Fr2HfS3 (space group Cmcm)
functional: hybrid DFT (HSE06)
calculated min. direct gap: 2.99 eV
calculated band-gap energy (incl. SOC): 2.98 eV
calculated minimum vertical band gap in the presence of SOC: 2.98 eV

CdIrBr6 (space group C2/m)
functional: hybrid DFT (HSE06)
calculated min. direct gap: 1.11 eV

SrFe2F6 (space group C2/m)
functional: hybrid DFT (HSE06)
calculated min. direct gap: 3.86 eV

RhTaO4 (space group P2/c)
functional: hybrid DFT (HSE06)
calculated min. direct gap: 2.54 eV
calculated band-gap energy (incl. SOC): 2.30 eV
calculated minimum vertical band gap in the presence of SOC: 2.56 eV

GdCrS3 (space group Pnma)
functional: hybrid DFT (HSE06)
calculated min. direct gap: 1.09 eV

SrCaPo2 (space group R-3m)
functional: r2SCAN+rVV10
calculated min. direct gap: 2.38 eV
calculated band-gap energy (incl. SOC): 1.03 eV

SrLaAuTe2Se (space group Cmcm)
functional: hybrid DFT (HSE06)
calculated min. direct gap: 1.50 eV
calculated band-gap energy (incl. SOC): 1.34 eV
calculated minimum vertical band gap in the presence of SOC: 1.34 eV

C17H19ClO (space group P-1)
functional: r2SCAN+rVV10
calculated min. direct gap: 4.41 eV

K3Lu(PO4)2 (space group P-3)
functional: hybrid DFT (HSE06)
calculated min. direct gap: 6.90 eV
calculated band-gap energy (incl. SOC): 6.84 eV

NaGd(SeO4)2 (space group P-1)
functional: hybrid DFT (HSE06)
calculated min. direct gap: 5.78 eV

Rb2ZnGeCl6 (space group R-3)
functional: r2SCAN+rVV10
calculated min. direct gap: 2.98 eV

NdGdS3 (space group Cmcm)
functional: hybrid DFT (HSE06)
remark: 4f levels left out
calculated min. direct gap: 1.76 eV